Simulation summary

We ran DFT (LDA) on a neutral Zn vacancy (site 4 of 5) in Sr2Zn7Al (space group P-4m2) (30-atom cell, from the pure elements) (remark: doubtful: it includes the strain energy of another functional's geometry) and found that its formation energy E<sub>f</sub> is 1.21 eV.

When a neutral Sn<sub>i</sub> center in trigonal TiSnPt<sub>2</sub>S<sub>8</sub> (space group P3m1) (supercell size: 36 atoms, reference: pure elements) is calculated with optB88-vdW (remark: doubtful: it includes the strain energy of another functional's geometry), the formation energy E<sub>f</sub> is 0.56 eV.

When a neutral V<sub>Cd</sub> center in trigonal CdZn<sub>3</sub>S<sub>2</sub>Te<sub>2</sub> (space group P3m1) (supercell size: 32 atoms, reference: pure elements) is calculated with optB88-vdW (remark: doubtful: it includes the strain energy of another functional's geometry), the formation energy E<sub>f</sub> is 2.58 eV.

When a neutral V<sub>Pd</sub> center in orthorhombic BaPd<sub>2</sub>Al<sub>5</sub> (space group Immm) (supercell size: 32 atoms, reference: pure elements) is calculated with r2SCAN+SOC (remark: doubtful: it includes the strain energy of another functional's geometry), the formation energy E<sub>f</sub> is 2.85 eV.

When a neutral La<sub>Al</sub> center (site 2 of 4) in orthorhombic LaCu<sub>4</sub>Al<sub>8</sub> (space group Immm) (supercell size: 26 atoms, reference: pure elements) is calculated with DFT-HSE06 (remark: doubtful: it includes the strain energy of another functional's geometry), the formation energy E<sub>f</sub> is 2.28 eV.

When a neutral V<sub>Pd</sub> center (site 3 of 3) in tetragonal Ca<sub>2</sub>Pd<sub>3</sub>AuSi<sub>4</sub> (space group P-4m2) (supercell size: 40 atoms, reference: pure elements) is calculated with WC (remark: doubtful: it includes the strain energy of another functional's geometry), the formation energy E<sub>f</sub> is 1.96 eV.

When a neutral Mn vacancy in V3MnGa2C2 (space group P3m1) (32-atom cell, from the pure elements) is calculated with DFT-PBEsol, the formation energy E<sub>f</sub> is 2.18 eV.

We ran DFT-HSE06 on a neutral Sc<sub>V</sub> center in hexagonal ScV<sub>2</sub>B<sub>6</sub> (space group P6/mmm) (supercell size: 27 atoms, reference: pure elements) (remark: doubtful: it includes the strain energy of another functional's geometry) and found that its formation energy E<sub>f</sub> is -0.50 eV.